Simulation summary

r²SCAN+rVV10 gives a substrate-free ZrO2 film with a thickness of 8 cation layers, cut parallel to the (011) plane of the polar Pca21 crystal (polar axis c, with 4 H2O taken up on each face and 1 × (H⁺ taken off on the positive face and H⁺ added on the negative face) per 38 Å² cell) (remark: not checked against measurements) a mean bond length in cation layer 1 (counted from the polarization's positive face) of 2.123 Å, a mean bond length in cation layer 2 (counted from the polarization's positive face) of 2.158 Å, a mean bond length in cation layer 3 (counted from the polarization's positive face) of 2.148 Å, a mean bond length in cation layer 4 (counted from the polarization's positive face) of 2.149 Å, a mean bond length in cation layer 5 (counted from the polarization's positive face) of 2.148 Å and a mean bond length in cation layer 6 (counted from the polarization's positive face) of 2.150 Å.